When Li3GaAs2Mo2O14 (space group P-1) is calculated with PBE, the CBM effective mass is 2.51 m_0.
When Ge5HfN8 (space group I-4) is calculated with PBEsol, the CBM effective mass is 0.22 m_0.
We ran PBEsol on InAlP2 (space group F-43m) and found that its CBM effective mass is 0.27 m_0.
When CdMg4O5 (space group I-4m2) (+1.6% biaxial strain in the (001) plane) is calculated with r2SCAN+rVV10, the CBM effective mass is 0.40 m_0.
We ran LDA on Pb4SSeTe2 (space group Pm) (remark: doubtful) and found that its CBM effective mass is 0.23 m_0.
We ran revTPSS on Cu2GaAlO4 (space group P-3m1) (-1% uniaxial strain along [11-20]) and found that its CBM effective mass is 0.54 m_0.
We ran LDA on h-BN (+2% biaxial strain in the (0001) plane) and found that its CBM effective mass is 0.51 m_0.
We ran PBE on HfZrSi2O8 (space group I-4m2) (+4.5% shear strain between [110] and [001]) (remark: doubtful: the result may have an error that comes from the set-up or the analysis) and found that its CBM effective mass is 2.08 m_0.
We ran PBEsol on Ag2CrO4 (space group Cmcm) and found that its CBM effective mass is 1.37 m_0.
We ran LDA on HfTiO4 (space group P2_1/m) (remark: doubtful) and found that its CBM effective mass is 2.69 m_0.
We ran optB88-vdW on HfSiC2 (space group P3m1) (-0.5% biaxial strain in the (11-20) plane) (remark: doubtful) and found that its CBM effective mass is 0.58 m_0.
When Pb2Zn2SSe3 (space group Pm) is calculated with PBE, the CBM effective mass is 0.26 m_0.
We ran r2SCAN+D3(BJ) on Ga4Se3S (space group P3m1) (-1.5% biaxial strain in the (0001) plane) and found that its CBM effective mass is 0.50 m_0.
We ran LDA on Mg2CdZn2O5 (space group R3m) (+1% uniaxial strain along [11-20]) and found that its CBM effective mass is 0.21 m_0.
When ScPb2NbO6 (space group Pmm2) (-1.6% uniaxial strain along [010]) is calculated with TPSS (remark: doubtful), the CBM effective mass is 0.90 m_0.
When pyrite-type HAlO2 (+0.8% uniaxial strain along [001]) is calculated with PBE, the CBM effective mass is 0.37 m_0.